Simulation summary

vitreous GeO2, reaction Ge-O + H2 → Ge-H + H-O of one molecule with one Ge-O bond, at one 1.77 Å bond picked for a low transition state and for a low product, with the attacked Ge bonded to 4 O, and the leaving O to 2 Ge at an angle of 114° to the bond, in the product by r²SCAN+rVV10 (remark: a learned potential made the glass; reducing the cations instead may be far more favourable) → distance from the attacked Ge to the leaving O 2.96 Å, distance from the attacked Ge to the molecule's attacking H 1.50 Å, distance from the molecule's attacking H to the transferred H 3.32 Å, distance from the leaving O to the transferred H 0.98 Å